formula; system; method; remark; result
bare W(110); F atom (bonded to Mo, and to 2 W of the surface) of intact adsorbed MoF6, coverage 0.88 per nm²; RPBE ΔSCF on r²SCAN+rVV10 geometries; "its lab check passed, but had no case like this; partly dissociated, with a bond stretched by over 18%; at best metastable, as a reacted form is lower"; F 1s binding energy (referenced to the Fermi level, calibrated to one measured line) 684.80 eV
GeH₄ on fluorinated wurtzite ZnO(10-10), surface F density 11.9 × 10¹⁴ cm⁻²; coverage 0.75 per nm², intact; r²SCAN+rVV10; the surface is metastable, as it has a lower form; "slab deformation energy 0.13 eV; adsorbate distortion energy 0.04 eV; adsorbate-surface interaction energy E_int at the adsorbed geometry -0.55 eV; nonlocal dispersion component of E_ads -0.21 eV; ΔE_ZPE on adsorption 0.05 eV; highest harmonic ν̃ of the adsorbate 2211 cm⁻¹"